First-principles data

Calculations on neutral $\mathrm{V_{Zn}}$ (14-fold site) in RhAu$_{2}$Zn$_{3}$ (P4/mmm) (24-atom supercell) with TASK yield a DOS within ~0.4 eV of E$_{F}$ of 0.266 states/eV per atom. Calculations on CrCoP (Pnma) with r2SCAN-L yield a DOS within ~0.4 eV of E$_{F}$ of 0.862 states/eV per atom, a spin polarization near the Fermi level of 45.87 % and a maximum spin magnetic moment on a single atom of 1.822 μ_B. Calculations on neutral $\mathrm{B_{Ir}}$ in Ba$_{2}$Ir$_{2}$BGe$_{2}$ (C2/m) (28-atom supercell) with HSE06 hybrid DFT yield a DOS within ~0.4 eV of E$_{F}$ of 0.237 states/eV per atom. With r2SCAN+D3(BJ), we obtain for $\mathrm{Sn_{In}}$ in Bi2Te3-type indium(III) telluride (substituted fraction x = 1/14) a DOS within ~0.4 eV of E$_{F}$ of 0.305 states/eV per atom. Calculations on TaRu3Ni3Al5 (P4mm) with DFT (PBEsol) yield a DOS within ~0.4 eV of E$_{F}$ of 0.532 states/eV per atom. With DFT (PBEsol), we obtain for LaCr$_{6}$S$_{8}$ (R$\bar{3}$) a DOS within ~0.4 eV of E$_{F}$ of 0.526 states/eV per atom. Calculations on $\mathrm{Pd_{Ni}}$ in Zr$_{2}$NiGe$_{2}$ (C2/m) (substituted fraction x = 1/6) with HSE06 hybrid DFT yield a DOS within ~0.4 eV of E$_{F}$ of 0.373 states/eV per atom. Calculations on Fe substituting for Ru in Ru2CoNi2Al5 (P4/mmm) (1 in 8) with GAM yield a DOS within ~0.4 eV of E$_{F}$ of 0.503 states/eV per atom, a spin polarization near the Fermi level of -9.59 %, a net spin magnetization integrated over the cell of 4.961 μ_B and a maximum spin magnetic moment on a single atom of 2.563 μ_B.